DFT results

crystal; space group; system; method; remark; result
orthorhombic antimony triselenide; -; Ru in an interstitial position; r2SCAN+rVV10; "the spin is unsure; a lower state may be missing"; "number of unpaired electrons in the +3 charge state 1; number of unpaired electrons in the +2 charge state 0.0; number of unpaired electrons in the -2 charge state 0.0; Ru local moment for q = +3 (PAW sphere) 0.63 μ_B"
α-MoO3; Pnma; Au on Mo's site; r2SCAN+rVV10; the spin is unsure; "number of unpaired electrons in the +1 charge state 2; number of unpaired electrons in the 0 charge state 1; number of unpaired electrons in the -1 charge state 0.0; number of unpaired electrons in the -3 charge state 0.0; number of unpaired electrons in the -4 charge state 1; number of unpaired electrons in the -5 charge state 0.0"
α-arsenic tritelluride; C2/m; Mn in an interstitial position; r2SCAN+rVV10; a lower state may be missing; "number of unpaired electrons in the +2 charge state 5; number of unpaired electrons in the 0 charge state 5; Mn local moment for q = +2 (PAW sphere) 4.24 μ_B; Mn local moment for q = 0 (PAW sphere) 4.16 μ_B"
rhombohedral LAO; R-3c; Au in an interstitial position; DFT (r2SCAN); "the spin is unsure; a lower state may be missing"; "number of unpaired electrons in the +3 charge state 0.0; number of unpaired electrons in the +2 charge state 1; number of unpaired electrons in the +1 charge state 0.0; Au local moment for q = +2 (PAW sphere) 0.40 μ_B"
ordered AlSb0.75As0.25; P-43m; Sb-site Sn, atomically ordered alloy; r2SCAN+rVV10; the spin is unsure; "number of unpaired electrons in the 0 charge state 1; number of unpaired electrons in the -1 charge state 0.0; Sn local moment for q = 0 (PAW sphere) 0.20 μ_B"
wurtzite beryllia; -; Ag in an interstitial position; DFT (r2SCAN); "the spin is unsure; a lower state may be missing; the guest may have taken a host atom's site"; "number of unpaired electrons in the 0 charge state 1; number of unpaired electrons in the -1 charge state 0.0; Ag local moment for q = 0 (PAW sphere) 0.18 μ_B"
ordered AlSb0.125As0.875; F-43m; Ti in an interstitial position, atomically ordered alloy; DFT (r2SCAN); "the spin is unsure; a lower state may be missing"; "number of unpaired electrons in the +2 charge state 2; number of unpaired electrons in the +1 charge state 3; Ti local moment for q = +2 (PAW sphere) 1.45 μ_B; Ti local moment for q = +1 (PAW sphere) 1.85 μ_B"
Zn4SeS3; P-43m; Bi on Zn's site, an ordered alloy; DFT (r2SCAN); -; "number of unpaired electrons in the +1 charge state 0.0; number of unpaired electrons in the 0 charge state 1; number of unpaired electrons in the -1 charge state 0.0"
ZrSiO4; I41/amd; Ce on Si's site; DFT (r2SCAN); the spin is unsure; "number of unpaired electrons in the +2 charge state 0.0; number of unpaired electrons in the +1 charge state 1; number of unpaired electrons in the 0 charge state 0.0; number of unpaired electrons in the -1 charge state 1; Ce local moment for q = -1 (PAW sphere) 0.87 μ_B"
ferroelectric LN; R3c; F in an interstitial position; DFT (r2SCAN); "the spin is unsure; a lower state may be missing"; "number of unpaired electrons in the +5 charge state 0.0; number of unpaired electrons in the +4 charge state 1; number of unpaired electrons in the -1 charge state 0.0"
γ-indium monoselenide; -; Au in an interstitial position; r2SCAN+rVV10; "a lower state may be missing; the spin is unsure"; "number of unpaired electrons in the +1 charge state 0.0; number of unpaired electrons in the 0 charge state 1; number of unpaired electrons in the -1 charge state 0.0; Au local moment for q = 0 (PAW sphere) 0.13 μ_B"